DFT results

r2SCAN+U+rVV10 run on rhombohedral CaMn3Cl8 (R-3m) finished: bulk modulus B = 23 GPa
r²SCAN run on Ti3GaN (Cmcm) finished: bulk modulus B = 167 GPa
r²SCAN run on ScMg2Zr (P4mm) finished: bulk modulus B = 56 GPa
r²SCAN run on tetragonal RhPd2Zn5 (I4/mmm) finished: bulk modulus B = 152 GPa
r²SCAN run on hexagonal Sc4Al3 (P6/mmm) finished: bulk modulus B = 76 GPa
r2SCAN+rVV10 run on monoclinic SrBiCuSe3 (P21/m) finished: bulk modulus B = 49 GPa
r²SCAN run on tetragonal CaLa3Ag4 (P4/mmm) finished: bulk modulus B = 52 GPa
r2SCAN+rVV10 run on triclinic C12H18Cd3N12O2S4 (P-1) finished: bulk modulus B = 14 GPa
r²SCAN run on tetragonal NiRu3Ir12 (P4/mmm) finished: bulk modulus B = 355 GPa
r²SCAN run on tetragonal La6Ge3N2 (I4/mmm) finished: bulk modulus B = 63 GPa
r²SCAN run on monoclinic Cs2NaVO4 (P21/m) finished: bulk modulus B = 36 GPa
r2SCAN+U run on monoclinic SrMn(AsO4)2 (C2/m) finished: bulk modulus B = 71 GPa
r²SCAN run on monoclinic La3Ni2Si4 (C2/m) finished: bulk modulus B = 94 GPa
r2SCAN+rVV10 run on monoclinic C8H7O2RbTe (P21/c) finished: bulk modulus B = 13 GPa
r²SCAN run on trigonal SrLa2Ru (P-3m1) finished: bulk modulus B = 23 GPa
r²SCAN run on monoclinic NdMoReO8 (P21/c) finished: bulk modulus B = 26 GPa
r2SCAN+rVV10 run on triclinic C14H14CoN2O8 (P-1) finished: bulk modulus B = 30 GPa
r²SCAN run on hexagonal LaIr3Pd2 (P6/mmm) finished: bulk modulus B = 206 GPa
r²SCAN run on Ta3O6N (Cm) finished: bulk modulus B = 214 GPa
r²SCAN run on monoclinic Sr2NiZn2 (C2/m) finished: bulk modulus B = 34 GPa
r²SCAN run on orthorhombic Hf2FeSi (Cmcm) finished: bulk modulus B = 147 GPa
r²SCAN run on BaAgGa2Si (Imm2) finished: bulk modulus B = 60 GPa
r2SCAN+rVV10 run on trigonal Mg2In2Se5 (P-3m1) finished: bulk modulus B = 38 GPa
r2SCAN+rVV10 run on tetragonal Ag2CuAlTe4 (I-4) finished: bulk modulus B = 53 GPa
r2SCAN+rVV10 run on monoclinic C14H16CdN2O6 (P21/c) finished: bulk modulus B = 19 GPa
r²SCAN run on Nb3Al2N (P4132) finished: bulk modulus B = 208 GPa
r²SCAN run on tetragonal CaFeNiSi2 (I-4m2) finished: bulk modulus B = 97 GPa
r²SCAN run on tetragonal HoRh2Ge2 (I4/mmm) finished: bulk modulus B = 149 GPa
r²SCAN run on hexagonal Nb4AlC2As (P-6m2) finished: bulk modulus B = 192 GPa
r²SCAN run on tetragonal Sc4RuIn3 (P4/mmm) finished: bulk modulus B = 84 GPa
r2SCAN+rVV10 run on monoclinic Rb3TlCl6 (P21/c) finished: bulk modulus B = 19 GPa
r²SCAN run on monoclinic Ba2PtGa (P21/m) finished: bulk modulus B = 32 GPa